{"compound": "B19 WIr (110)", "system": "d_slab = 8.2 Å", "method": "r2SCAN meta-GGA", "surface energy γ [J/m²]": 3.5}
{"compound": "Cd6Se5Te (10-10)", "space_group": "P31m", "system": "d_slab = 6.5 Å", "method": "PET-OMAD-S (machine-learned potential)", "surface energy γ [J/m²]": 0.3}
{"compound": "Nb6Mo5Pt", "space_group": "Immm", "method": "DFT (PBEsol)", "Debye characteristic temperature from elastic data [K]": 402.6}
{"compound": "selenium(IV) oxide", "space_group": "P2_12_12_1", "system": "Sb(Se) center, on 1 of 8 sublattice sites", "method": "HSE06+D3", "calculated maximum gap around the Fermi energy [eV]": 2.663, "calculated occupied-unoccupied gap [eV]": 1.381, "M_tot per cell [μ_B]": 1, "largest atomic spin magnetic moment [μ_B]": 0.382}